Simulation summary

Crystal  Symmetry  Functional  Formation energy [eV/atom]
Ni2WAl  Fm-3m  r²SCAN  -0.1
Fe6CoIrPt  P-3m1  r²SCAN  -0.2
VCoRhSn  F-43m  r²SCAN  -0.3
Ni2TeS2  P-1  r²SCAN+rVV10  -0.4